First-principles data

An O atom (bonded to 1 Ga and 3 Zn; 3.98 Å from the defect) at interstitial H (charge -1; as H on metal; nearest metals Zn at 1.7 Å, In at 1.9 Å, Ga at 2.9 Å, In at 3.1 Å and Ga at 3.5 Å) in melt-quenched amorphous InGaZnO₄ (quench rate 270 K/ps) was studied in LAK on r2SCAN geometries (remark: such values missed their lab check; a learned potential made the glass; usually not the lowest form at this charge; includes a lasting rearrangement of the glass), where its NQCC C_Q for ¹⁷O equals -3.09 MHz. An O atom (bonded to 2 In and 1 Ga; 3.43 Å from the defect) at an O vacancy (charge +2; the missing O was bonded to 1 In, 2 Ga and 1 Zn; nearest metals Zn at 2.0 Å, In at 2.1 Å, Ga at 2.2 Å, Ga at 2.3 Å and In at 3.7 Å) in a-In–Ga–Zn–O with cation ratio In:Ga:Zn = 3:1:2 was studied in HSE06 on r2SCAN geometries (remark: such values missed their lab check; a learned potential made the glass; includes a lasting rearrangement of the glass), where its NQCC C_Q for ¹⁷O equals 5.42 MHz.